At the HSE06 level, Pt at an interstitial site (Pt_i) in quartz (SiO2) (space group #154) (charge -1, spin 1/2, about C1 symmetry, nucleus: O with 2 Si at 1.61 to 1.64 Å, 3.12 Å from the atom with the most spin) (remark: this charge is never the stable one) shows an atomic p spin population ρp (PAW sphere) of 0.012 electrons.
At the HSE06 level, interstitial H in α-quartz GeO2 (space group P3121) (charge 0, spin 1/2, about C1 symmetry, nucleus: O with 2 Ge at 1.74 to 1.76 Å, 3.17 Å from the atom with the most spin) (remark: this charge is never the stable one) shows an atomic p spin population ρp (PAW sphere) of 0.003 electrons.
At the HSE06 level, O-site F adjacent to a Si vacancy (F_O–V_Si) in sinoite (Si2N2O) (charge -1, spin 1, about C1 symmetry, nucleus: N with 2 Si at 1.68 to 1.69 Å, with the most spin) shows an atomic p spin population ρp (PAW sphere) of 0.513 electrons.
At the HSE06 level, N on C's site next to O on C's site in 4H-SiC (space group P63mc) (4H polytype, charge 0, spin 1/2, on the hexagonal site of C and the quasi-cubic site of C, about Cs symmetry, nucleus: N with 3 Si at 1.78 to 1.79 Å, part of the defect, 2.73 Å from the atom with the most spin) (remark: this charge is never the stable one) shows an atomic p spin population ρp (PAW sphere) of 0.035 electrons.
According to HSE06, H at an interstitial site adjacent to an O self-interstitial (H_i–O_i) in ferroelectric orthorhombic HfO2 (charge 0, spin 1/2, about C1 symmetry, nucleus: O with 2 O at 2.05 to 2.29 Å and 3 Hf at 2.08 to 2.22 Å, part of the defect and with the most spin) (remark: this charge is never the stable one; the electron may be partly the host's own) has an atomic p spin population ρp (PAW sphere) of 0.472 electrons.
At the HSE06 level, Al-site Si adjacent to an O vacancy (Si_Al–V_O) in corundum (Al2O3) (charge -2, spin 1/2, about C1 symmetry, nucleus: O with 3 Al at 1.76 to 1.83 Å, 2.74 Å from the atom with the most spin) shows an atomic p spin population ρp (PAW sphere) of 0.034 electrons.
According to HSE06, Ga-site Ge adjacent to a Ga vacancy (Ge_Ga–V_Ga) in wurtzite GaN (space group #186) (charge -1, spin 1/2, about Cs symmetry, nucleus: N with 3 Ga at 1.85 to 1.86 Å, 3.49 Å from the atom with the most spin, mean of 2 alike) has an atomic p spin population ρp (PAW sphere) of 0.018 electrons.
At the HSE06 level, a N vacancy (V_N) in wurtzite AlN (space group #186) (charge +2, spin 1/2, about C3v symmetry, nucleus: N with 4 Al at 1.82 to 1.93 Å, 3.17 Å from the atom with the most spin, mean of 3 alike) shows an atomic p spin population ρp (PAW sphere) of 0.010 electrons.
At the HSE06 level, Si-site P adjacent to Si-site P (P_Si–P_Si) in β-Si3N4 (space group #176) (charge -1, spin 1/2, about C1 symmetry, nucleus: N with 3 Si at 1.72 to 1.74 Å, 3.04 Å from the atom with the most spin) (remark: this charge is never the stable one) shows an atomic p spin population ρp (PAW sphere) of 0.019 electrons.
According to HSE06, Zn-site Sb (Sb_Zn) in B4 ZnO (charge +2, spin 1/2, about C3v symmetry, nucleus: O with 1 Sb at 1.99 Å and 3 Zn at 2.08 to 2.10 Å, 1.99 Å from the atom with the most spin, mean of 3 alike) (remark: this charge is never the stable one) has an atomic p spin population ρp (PAW sphere) of 0.118 electrons.
At the HSE06 level, interstitial F in InGaZnO4 (space group P2/m) (Ga and Zn ordered in rows, charge +2, spin 3/2, about Cs symmetry, nucleus: O with 2 Ga at 1.84 to 2.09 Å and 1 Zn at 2.24 Å, 5.75 Å from the atom with the most spin, mean of 2 alike) shows an atomic p spin population ρp (PAW sphere) of 0.496 electrons.
At the HSE06 level, Zr-site La (La_Zr) in ZrHfO4 (space group #7) (polar orthorhombic phase, Hf and Zr in alternate (001) planes, charge +2, spin 3/2, about C1 symmetry, nucleus: O with 2 Zr at 2.16 to 2.20 Å, 1 Hf at 2.25 Å and 1 O at 2.30 Å, with the most spin) (remark: a lower, rearranged state exists; the ground state is unsure; the defect's images may have set the spin's place) shows an atomic p spin population ρp (PAW sphere) of 0.523 electrons.